{"formula": "silanol-terminated SiO2 (α-cristobalite, (101) face) with 4.9 single ≡Si–OH sites per nm²", "case": "C atom (in C3H9O2Si; bonded to 3 H and O; one of 2 alike) of the adsorbed product of the step O-H* + SiMe(OMe)3 → O-SiMe(OMe)2* + MeOH, coverage 0.61 × 10¹⁴ cm⁻²", "xc": "HSE06 ΔSCF on r2SCAN+rVV10 geometries", "remark": "not checked against measurements; the product may have lower forms", "core-level C 1s binding-energy shift (relative to C bonded to 3 H and O in gaseous SiMe(OMe)3) [eV]": 0.20}
{"formula": "lone Nb adatom at a square-microfaceted A step on Ag(111)", "xc": "transition-state theory on RPBE with r2SCAN+rVV10's prefactor", "remark": "the same calculation in r2SCAN+rVV10 missed its lab check on barriers; the adatom is metastable, as it's lower once it enters or rearranges the surface; the prefactor is assumed, and may be tenfold off; only a scale, as the barrier is under 3 kT", "single-path rate of adatom descent at the step via atomic exchange at 25 °C [s⁻¹]": 5.8e+11, "single-path rate of adatom descent at the step via atomic exchange at 100 °C [s⁻¹]": 6.5e+11, "single-path rate of adatom descent at the step via atomic exchange at 250 °C [s⁻¹]": 7.3e+11, "single-path rate of adatom descent at the step via atomic exchange at 400 °C [s⁻¹]": 7.9e+11}
{"formula": "reaction H2O2* → 2 OH* on Ir(111) precovered with 1.9 (MeCp) per nm²", "case": "1.61 nm² of surface per periodic cell", "xc": "RPBE//rev-vdW-DF2", "remark": "any barrier to entering the layer is left out; no saddle was found on the path", "highest energy on the proposed pathway, relative to the vapour-phase reactant [eV]": 0.02}
{"formula": "beta-silicon carbide", "case": "copper substitutional on carbon (CuC), neutral defect with 3 unpaired electrons", "xc": "r2SCAN + T-matrix and Boltzmann transport", "remark": "this method missed its lab check; leaves out scattering by the defect's spin or reorientation; may not be converged in the phonon mesh; rough, as it's largely extrapolated to long waves", "lattice thermal conductivity (LTC) with 1 × 10^21 defects/cm^3 at room temperature [W/(m·K)]": 82.6}
{"formula": "insertion reaction WO2Cl2 + SiHCl → WO2(SiHCl2)Cl in the gas phase", "xc": "CCSD(T)//ωB97X-D3(BJ)", "remark": "the same calculation in ωB97M-V missed its lab check on transition metals' reaction enthalpies", "298 K reaction enthalpy [kJ mol⁻¹]": -159.8}
{"formula": "ruthenium aluminide", "sg": "Pm-3m, cubic", "case": "under [210] uniaxial tensile stress", "xc": "RPBE", "remark": "not checked against measurements; in r2SCAN an instability sets in before the peak", "nominal tensile strain at the stress maximum [%]": 18.1}
{"formula": "Si-N bond breaking by H2O (NH3-assisted, aqueous, Si3N4 cluster model Si(NH2)F2-N(SiH3)2)", "case": "3 extra explicit H2O, [etchant] = 1 M, associative pathway", "xc": "PBE0-D3(BJ)/SMD//B3LYP-D4", "remark": "this method missed its lab check; ωB97M-V's Si-N barriers are far below those from measured etch rates", "Gibbs energy of activation at 25 °C taken as the largest increase from the reactants or any preceding minimum [kJ mol⁻¹]": 34.3, "common logarithm of the transition-state theory (TST) rate per bond per second in 1 molar etchant at 25 °C": 6.8}
{"formula": "wurtzite beryllium oxide", "case": "boron substitutional on beryllium complexed with a boron substitutional on beryllium (BBe–BBe), charge -2, atom: B with 2 O at 1.40 to 1.62 Å, 1 B at 1.53 Å and 2 Be at 1.97 to 1.99 Å, part of the defect", "xc": "r2SCAN ΔSCF", "remark": "such values missed their lab check, which had only other elements", "B 1s core-level shift with respect to B_Be in the +1 charge state [eV]": -6.93, "initial-state B 1s binding-energy shift with respect to the B_Be defect with charge +1 [eV]": -5.85, "final-state component of the B 1s CLS (vs. B_Be with q = +1) [eV]": -1.08}
{"formula": "cluster of 6 Mn atoms on the clean (100) surface of distorted cubic TaN", "case": "lowest total energy among the structures sampled, no cluster-surface reaction", "xc": "r2SCAN+rVV10", "remark": "this method missed its lab check; a larger cell may hold a lower, longer shape; rests on an intact structure that is metastable against reacting with the surface; the slab's magnetism may be an artefact; a soft, vacancy-free slab, unlike the real crystal", "energy gain per atom on clustering of isolated adatoms (positive if clustering is favourable) [eV]": 0.69}
{"formula": "fluorinated monoclinic HfO2(-111), with 18.3 F per nm²", "case": "one impact of a neutral 50 eV Ar atom, incident along the normal, on a line that passes 1.88 Å from F 1.8 Å above the top and 1.18 Å from F 1.2 Å above the top, slab at 0 K, depths below the host's highest atom, negative above it", "xc": "r2SCAN molecular dynamics", "remark": "one trajectory, not a mean", "distance between the projectile and the closest atom at time 30.8 fs [Å]": 1.55, "distance between the projectile and the closest atom at time 151.4 fs [Å]": 2.57, "distance between the projectile and the closest atom at time 271.1 fs [Å]": 2.96, "distance between the projectile and the closest atom at time 325.1 fs [Å]": 2.91, "distance between the projectile and the closest atom at time 397.1 fs [Å]": 3.35}
{"formula": "AlN(10-10), with one NH2 on each top Al and one H on each top N", "case": "band of the symmetric N-H stretch of hydrogen-bonded NH2 bonded to Al (one mode per cell) at the reacting site before the step N-H* + N-Hf(NH2)3* → (N)2Hf(NH2)2* + NH3 (earlier: HfCl4 binds at N-H and loses Cl as HCl, then NH3 replaces the grafted group's Cl with NH2, releasing HCl (three times)), 0.9 nm² cell", "xc": "r2SCAN+rVV10", "remark": "rough for a hydrogen-bonded group", "Morse-corrected vibrational frequency [cm⁻¹]": 3248}
{"formula": "monoclinic zirconia", "sg": "P2_1/c, monoclinic", "case": "scandium substitutional on zirconium complexed with a tantalum substitutional on zirconium (ScZr–TaZr), charge +1, spin 1/2, about C1 symmetry, nucleus: O with 3 Zr at 2.05 to 2.20 Å, 2.71 Å from the atom with the most spin", "xc": "PBEsol on HSE06 geometries", "isotropic hyperfine interaction with the oxygen-17 nucleus [MHz]": -6.57, "axial component of the ¹⁷O hyperfine tensor, (A∥ − A_iso)/2 [MHz]": -12.5, "¹⁷O NQCC [MHz]": -1.57, "Voronoi atomic spin population ρ [electrons]": 0.080}
{"formula": "dissociation of adsorbed AlClI3 into AlClI2* and I* on Al-terminated ZrAl3(110) (D0₂₃ structure)", "xc": "harmonic transition-state theory on r2SCAN+rVV10//rev-vdW-DF2", "remark": "the same calculation in rev-vdW-DF2 missed its lab check on barriers; an earlier saddle may be higher", "log10(k1/s⁻¹), forward step, T = 200 °C": 11.0, "log10(k1/s⁻¹), forward step, T = 300 °C": 11.3, "log10(k1/s⁻¹), forward step, T = 400 °C": 11.5, "log10(k_rev/s⁻¹) at 300 °C, per site at unit coverages": -0.4}
{"formula": "rutile SnO2", "sg": "P42/mnm", "case": "Cu on Sn's site, net spin 2 μB at charge -1 and 1 μB at charge -2", "xc": "DFT-r2SCAN", "remark": "one charge would lose its carrier to a band; from an extrapolated curve; such values missed their lab check", "Franck–Condon energy EFC in final charge state -2, from the ground-state geometry of initial charge state -1 [eV]": 0.71, "Huang-Rhys parameter for charge state -2, from the relaxed geometry of charge state -1": 13}
{"formula": "Cl-doped InP (F-43m, 6.1×10²⁰ cm⁻³, 3.12% of P sites substituted)", "case": "periodic array of neutral dopants, at the undoped r2SCAN+rVV10 lattice, site symmetry m, no spin-orbit coupling", "xc": "TASK on r2SCAN geometries", "remark": "not checked against measurements; the host is distorted throughout the cell", "impurity potential seen by electrons 0.90 eV from EC at a crystal momentum transfer of 0.93 Å⁻¹ (rms matrix element × V_cell) [eV Å³]": 91}
{"formula": "pristine (0001) facet of Ti", "case": "ordered monolayer of the phosphonic acid C8H19O3P (R-PO(OH)2 → RPO3H* + ½ H2, R = octyl), areal density 3.37 nm⁻², 1-molecule supercell", "xc": "rev-vdW-DF2", "remark": "this kind of calculation missed its lab check; r2SCAN+rVV10's magnetism here may be an artefact; such tilts were far too large; a packing that reacted further is lower, so the layer may not last; without spin, though the layer may be magnetic", "inclination of the molecular tails to the surface normal [°]": 50}
{"formula": "amorphous mixed oxide of indium, gallium and zinc in the atomic proportions 3:1:2", "case": "O atom (bonded to 4 In; 3.78 Å from the defect) at interstitial H (charge +1; as a hydroxyl; nearest metals Ga at 2.3 Å, In at 2.7 Å, In at 2.7 Å, In at 2.9 Å and In at 2.9 Å)", "xc": "DFT-r2SCAN", "remark": "not checked against measurements; a learned potential made the glass; includes a lasting rearrangement of the glass; without the cell's charged background, about 0.2 eV higher per unit of positive charge; with the core hole its sign may differ", "initial-state chemical shift of the O 1s binding energy from its mean in the defect-free film [eV]": -0.07, "defect-induced initial-state shift in the O 1s binding energy of the same atom [eV]": -0.05}
{"formula": "trinickel aluminide", "sg": "Pm-3m, cubic", "case": "Cu3Au-type (L1_2), tensile loading in the [111] direction, zero transverse and shear stresses", "xc": "DFT-PBEsol", "remark": "past the first instability in PBEsol", "true stress at 12.5% tensile strain [GPa]": 29.5, "true stress at 15% tensile strain [GPa]": 32.3, "true stress at 17.5% tensile strain [GPa]": 34.4, "true stress at 20% tensile strain [GPa]": 35.8, "true stress at 22.5% tensile strain [GPa]": 36.5, "true stress at 25% tensile strain [GPa]": 36.8}
{"formula": "Ti3AlC(001)/a-HfO2/Ti3AlC(001) stack", "case": "Al atom (bonded to 1 N at 1.84 Å and 7 Ti at 2.79 to 3.17 Å; bonded to the added N; in the electrode's outer plane) at N on O's site (1.6 Å into the amorphous HfO2 from the electrode's outer plane) in a stack", "xc": "r2SCAN ΔSCF", "remark": "atoms' shifts narrowly missed their lab check; one small model of the interface; the stack's own moments are left out; the frozen core made Al's shifts 12% off in test molecules", "ΔEB(Al 2p) relative to the same atom in the defect-free system [eV]": -0.41}
{"formula": "surface reaction HCHO* → CH2* + O* over η2-CuAl(001) (Al/Cu termination, b < c < a setting)", "xc": "RPBE//rev-vdW-DF2", "activation barrier relative to the adsorbed reactant [eV]": 1.03, "apparent activation energy relative to the gas-phase reactant [eV]": -0.56}
{"formula": "diamond cubic silicon", "sg": "Fd-3m, cubic", "case": "substitutional bismuth complexed with substitutional tellurium (BiSi–TeSi), total spin moment of 0 μB in the +1 charge state and 1 μB in the 0 charge state", "xc": "HISS", "remark": "it has rearranged away from the named sites; depends on the cell's size", "configuration coordinate displacement ΔQ for the +1/0 transition [amu^½ Å]": 0.73, "maximum ionic displacement between the +1 and 0 charge states [Å]": 0.05}
{"formula": "dinickel silicide", "sg": "Pnma, orthorhombic", "case": "vacancy-mediated nickel self-diffusion, host-atom diffusion, axes chosen so that c > a > b", "xc": "optB86b-vdW on r2SCAN geometries", "remark": "not checked against measurements; activation energies built on it missed their lab check", "migration barrier within the (100) plane [eV]": 1.06, "upper bound on the 3D migration barrier [eV]": 1.32}
{"formula": "cubic diamond (carbon)", "case": "substitutional beryllium complexed with substitutional sulfur (BeC–SC), charge -1, spin 1/2, about Cs symmetry, nucleus: C with 4 C at 1.51 to 1.56 Å, 2.96 Å from the atom with the most spin, mean of 2 alike", "xc": "r2SCAN on HSE06 geometries", "Voronoi atomic spin population ρ [electrons]": 0.008}
{"formula": "titanium diboride", "sg": "P6/mmm, hexagonal", "case": "vacancy-mediated cadmium diffusion, substitutional on the Ti site, paired with V_Ti", "xc": "DFT-r2SCAN", "remark": "not checked against measurements; activation energies built on it missed their lab check", "migration barrier within the (001) plane [eV]": 5.44, "upper bound on the 3D migration barrier [eV]": 8.76, "maximum saddle-point energy of the dopant-moving jumps, with the lowest dopant–vacancy pair as zero [eV]": 1.07}
{"formula": "zincite (zinc oxide)", "case": "sodium interstitial defect (Na_i), +1 charge state, excluding phonon scattering by free carriers, isotropic average", "xc": "r2SCAN + T-matrix and Boltzmann transport", "remark": "this method missed its lab check on dopants that give free carriers; the defect's scattering is probably a little low", "defect density threshold for 10% suppression of κph at room temperature [per cm³]": 2.1e+19, "defect density threshold for 50% suppression of κph at room temperature [per cm³]": 2.9e+20}
{"formula": "cubic gallium phosphide", "case": "silicon substitutional on gallium complexed with a tellurium substitutional on phosphorus (SiGa–TeP), charge +1, spin 1/2, about C3v symmetry, nucleus: Te with 3 Ga at 2.64 Å and 1 Si at 2.87 Å, part of the defect, 2.87 Å from the atom with the most spin", "xc": "DD-PBE0 on HSE06 geometries", "remark": "this charge is never the stable one; the isotropic part lacks core polarization", "Fermi contact hyperfine coupling of ¹²⁵Te [MHz]": -1175, "anisotropic ¹²⁵Te hyperfine constant b (A∥ = a + 2b) [MHz]": -24.7}
{"formula": "bimolecular gas-phase abstraction step OH + Sn(CH3)4 → H2O + Sn(CH2)(CH3)3", "xc": "transition-state theory with Eckart tunneling on CCSD(T)//ωB97X-D3(BJ)", "remark": "this method's rates of abstraction were about tenfold off measurements; its basis overbinds saddles with such heavy atoms, so the barrier is probably too low", "log10(k∞/cm³ molecule⁻¹ s⁻¹) at 100 °C": -12.7, "log10(k∞/cm³ molecule⁻¹ s⁻¹) at 200 °C": -12.5, "log10(k∞/cm³ molecule⁻¹ s⁻¹) at 300 °C": -12.4, "log10(k∞/cm³ molecule⁻¹ s⁻¹) at 400 °C": -12.2}
{"formula": "β-gallium oxide", "sg": "C2/m, monoclinic", "case": "beryllium substitutional on gallium complexed with a fluorine substitutional on oxygen (BeGa–FO), charge +1, spin 1/2, on the Ga site with 4 O at a mean 1.84 Å and the O site with 3 Ga at a mean 1.91 Å, about C1 symmetry, nucleus: F with 1 Be at 1.71 Å, part of the defect, 2.63 Å from the atom with the most spin", "xc": "DFT-HSE06", "remark": "in a test radical the isotropic part was over 25% off the all-electron value", "smallest-magnitude principal value of the ¹⁹F hyperfine tensor [MHz]": -9.87, "principal value of A(¹⁹F) with the second-largest magnitude [MHz]": -10.5, "principal fluorine-19 hyperfine coupling of greatest magnitude [MHz]": 44.8, "core-electron contribution A1c to the ¹⁹F Fermi contact term [MHz]": -11.0}
{"formula": "gas-phase oxidative addition Ru(cymene) + HF → RuH(cymene)F", "case": "cymene: p-cymene", "xc": "ωB97M-V//ωB97X-D3(BJ) (ωB97X-V for some structures)", "Eckart tunnelling correction κ (triplet path, highest transition state, 100 °C)": 2, "Eckart tunnelling correction κ (triplet path, highest transition state, 200 °C)": 1.5, "Eckart tunnelling correction κ (triplet path, highest transition state, 300 °C)": 1.3, "Eckart tunnelling correction κ (triplet path, highest transition state, 400 °C)": 1.2}
{"formula": "amorphous mixed oxide of indium, gallium and zinc in the atomic proportions 1:4:1", "case": "O atom (bonded to 2 Ga and 1 Zn; 3.13 Å from the defect) at an O vacancy (charge 0; the missing O was bonded to 1 Ga and 2 Zn; nearest metals Zn at 1.5 Å, Ga at 1.7 Å, Zn at 1.9 Å, Ga at 3.2 Å and In at 3.6 Å)", "xc": "DFT-r2SCAN", "remark": "such values missed their lab check; a learned potential made the glass; includes a lasting rearrangement of the glass", "NQCC C_Q for ¹⁷O [MHz]": 5.76, "quadrupole asymmetry parameter η": 0.77}
{"formula": "aqueous reaction of the OH⁻ ion with TiF3-NH2 (a model cluster for the oxidised surface of titanium nitride) that breaks the Ti–N bond", "case": "3 more waters included explicitly, 1 mol dm⁻³ etchant, proceeds by hydrolysis", "xc": "ωB97M-V/SMD//B3LYP-D4", "remark": "this method missed its lab check; the change with temperature is unreliable; the metal has fewer neighbors than in many solids, so may react far more easily than its film; the metal may hold too few waters; ωB97M-V's barriers on metals are below measured ones", "Gibbs energy of activation at 80 °C taken as the largest increase from the reactants or any preceding minimum [kJ mol⁻¹]": 29.6, "common logarithm of the transition-state theory (TST) rate per bond per second in 1 molar etchant at 80 °C": 8.5}
{"formula": "amorphous mixed oxide of indium, gallium and zinc in the atomic proportions 4:1:1", "case": "O atom (bonded to 2 In, 1 Ga and 1 Zn at 1.96 to 2.41 Å), quenched structure 5, no defects", "xc": "HSE06 on r2SCAN geometries", "remark": "such values missed their lab check; a learned potential made the glass", "NQCC C_Q for ¹⁷O [MHz]": 3.08}